| Compound | Space group | Case | Method | Result |
|---|---|---|---|---|
| Ga3NAs2 | I-4m2 | +1.5% equibiaxial strain in (001) | PET-OMat-S (machine-learned potential) | energy relative to the unstrained cell 3.680 meV/atom; mean in-plane stress, positive in tension 2.027 GPa |
| lanthanum bismuth selenide La3BiSe3 | C2/m | - | r²SCAN | lowest optical phonon at the zone centre (negative if imaginary) 27.83 cm⁻¹ |
| ordered Mo3Sn0.5Ge0.5 | Pm-3 | - | LDA | volume 15.2 Å³/atom |
| BaYO2Cl | P4mm | - | PET-MAD-S 1.6+D3(BJ) (machine-learned potential) | bulk modulus 49 GPa |